DFT results

| crystal | space group | system | functional | remark | formation energy per atom [eV/atom] | observed |
|---|---|---|---|---|---|---|
| Ni5O6 | C2/m, monoclinic | - | r2SCAN+U | - | -1.08 | - |
| Ni0.75Fe2.25Ge | Pm-3m | random alloy | r²SCAN | - | -0.08 | - |
| apatite-type Ba2FLa3O12Si3 | - | - | r²SCAN | - | -3.54 | - |
| Ag3FeF8 | P1 | - | r²SCAN | - | -1.67 | - |
| CaSn0.25Rh0.75O3 | Pnma, orthorhombic | random-alloy phase | r²SCAN | - | -2.03 | - |
| In3Rh | P42/mnm, tetragonal | - | r²SCAN | - | -0.39 | - |
| FeLa3MnS7 | P63, hexagonal | - | r²SCAN | - | -1.89 | - |
| V0.75Cr0.25B2 | P6/mmm, hexagonal | random-alloy phase | r²SCAN | - | -0.66 | - |
| C3Nb2Zr2 | C2/m, monoclinic | - | r²SCAN | - | -0.84 | - |
| Fe2O14P4Sr | P-1, triclinic | - | r2SCAN+U | - | -2.49 | - |
| Ba2RhCu | P63/mmc | - | r2SCAN+rVV10 | - | -0.17 | - |
| stibnite (S3Sb2) | - | - | r2SCAN+rVV10 | - | -0.32 | formation enthalpy -151.4 kJ/mol (stibnite, 298.15 K) |
| CdMo6S8 | R-3, rhombohedral | - | r²SCAN | - | -0.79 | - |
| Nb5Se2 | I4/mmm | - | r2SCAN+rVV10 | - | -0.53 | - |
| Ba2Sn0.889Zr0.111O4 | I4/mmm | random alloy | r²SCAN | - | -2.70 | - |
| N2OZr6 | Pnnm, orthorhombic | - | r²SCAN | - | -1.55 | - |
| C3Si2Ti5 MAX phase | - | - | r²SCAN | - | -0.90 | - |
| O3VZn | P-1, triclinic | - | r²SCAN | - | -2.22 | - |
| NiPTi | Pnma, orthorhombic | - | r²SCAN | - | -1.13 | - |
| SrSn2P2 | R-3m | - | r2SCAN+rVV10 | - | -0.62 | - |
| La0.5Bi0.5VO4 | I41/amd, tetragonal | random-alloy phase | r²SCAN | - | -2.70 | - |
| Cu2ZnSn0.25Ge0.75S4 | I-4, tetragonal | random-alloy phase | r²SCAN | - | -0.57 | - |
| BaTi0.762Sn0.238O3 | Pm-3m | random alloy | r²SCAN | - | -3.18 | - |
| Ba2I2Se | R-3m, rhombohedral | - | r2SCAN+rVV10 | - | -2.13 | - |
| O12TaTi5 | C2/m, monoclinic | - | r²SCAN | - | -3.27 | - |
| Zn0.375Cu0.625WO4 | P2/c, monoclinic | random-alloy phase | r²SCAN | The cell didn't keep the structure that is given, since it was strained by 5%, so its values are those of a distorted form | -1.92 | - |
| Sr0.5Ca0.5Ta2O6 | Pnma, orthorhombic | random-alloy phase | r²SCAN | - | -3.29 | - |
| Mg0.625Cr0.375S | Fm-3m | random alloy | r²SCAN | - | -1.34 | - |
| Pb0.5Ti0.5O2 | P42/mnm, tetragonal | random-alloy phase | r²SCAN | - | -2.09 | - |
| Cu0.65Ag0.35GaTe2 | I-42d | random alloy | r2SCAN+rVV10 | - | -0.31 | - |
| BaZr0.7Si0.3(PO4)2 | C2/m, monoclinic | random-alloy phase | r²SCAN | - | -2.99 | - |
| Pt2RhTi | P4/mmm, tetragonal | - | r²SCAN | - | -0.90 | - |